DFT results

Formula & Space group & System & Method & Result \\
\hline
cubic O3Y2 & - & N_O defect & HSE06 hybrid DFT & metastable transition level (4+/3+) above Ev 1.36 eV; metastable transition level (4+/3+) below Ec 4.30 eV; metastable triple donor level (3+/2+) above Ev 1.20 eV; metastable triple donor level (3+/2+) below Ec 4.46 eV; metastable double donor level (2+/+) above Ev 2.06 eV; metastable double donor level (2+/+) below Ec 3.60 eV \\
Bi1.5Cr0.5Te3 & R-3m & random alloy & r2SCAN+rVV10 & mean Bi–Te NN distance 3.15 Å; mean Cr–Te NN distance 2.83 Å \\
L12 InPt3(110) surface & Pm-3m & 2 Pt termination above PtIn & r2SCAN meta-GGA & electron work function 4.75 eV \\
Nb0.25V0.75Pt2 & Immm & disordered solid solution & r2SCAN meta-GGA & average V–V nearest-neighbor distance 2.70 Å; mean V–Nb NN distance 2.82 Å; mean V–Pt NN distance 2.75 Å; average Nb–Nb nearest-neighbor distance 2.90 Å; mean Nb–Pt NN distance 2.77 Å \\